α-cristobalite SiO2(101) with 4.9 single silanols per nm², band of the Hf-O stretch of OH bonded to Hf (mixed with the bend of OH bonded to Hf; one mode per cell) at the reacting site after the step Hf-O-H* + SiMe3(NMe2) → Hf-O-SiMe3* + HNMe2 (earlier: HfCl4 binds at O-H and loses Cl as HCl, then H2O replaces the grafted group's Cl with OH, releasing HCl (three times)), 1.6 nm² cell
functional: rev-vdW-DF2
remark: another conformer than in r2SCAN+rVV10; the product may have lower forms
average length of the bonds undergoing the stretching vibration: 1.999 angstrom